First-principles data

- Sr2Ag3Zn4Al (space group P-4m2): r²SCAN CIE 1976 lightness 90, a* value -1, CIE 1976 b* coordinate 7, metric chroma C*_ab 7
- In3CuAs2Se2 (space group #115): r²SCAN+rVV10 CIE 1976 lightness 64, a* value 0.00, CIE 1976 b* coordinate 0.00, metric chroma C*_ab 0.00